DFT results

Q: What does HSE06 on r2SCAN geometries give for a Ga atom (bonded to 4 O; to 5 O without the defect; 2.58 Å from the defect) at interstitial H (charge +1; as a hydroxyl; nearest metals Ga at 2.3 Å, Ga at 2.6 Å, In at 2.7 Å, Ga at 2.9 Å and Ga at 3.1 Å) in underdense amorphous InGaZnO<sub>4</sub> of density 4.75 g/cm³ (remark: such values missed their lab check; a learned potential made the glass; includes a lasting rearrangement of the glass)?
A: The C_Q(⁷¹Ga) is -36.2 MHz.